Crystal  Case  Theory  Remark  q_Si (IAO, ground state) [e]
SiO2 on Si(001) under 1.5% biaxial tension  Si atom (bonded to 1 O at 1.59 Å and 2 Si at 2.31 to 2.33 Å; 0.0 Å from the defect's centre; 1.0 Å into the Si from the interface) at a Si dangling bond (backed by two Si and one O) (charge +1; 1.0 Å into the Si from the interface) in a stack  HSE06 hybrid DFT  one small model of the interface  0.88
HfO2/SiO2 on Si(001)  Si atom (bonded to 3 O at 1.63 to 1.66 Å and 1 Si at 2.39 Å; 1.3 Å from the defect's centre; 2.5 Å into the amorphous SiO2 from the Si/SiO2 interface at the channel's lower face) at an O vacancy (charge 0; 2.2 Å into the amorphous SiO2 from the Si/SiO2 interface at the channel's lower face) in a stack  HSE06 hybrid DFT  one small model of the interface  1.34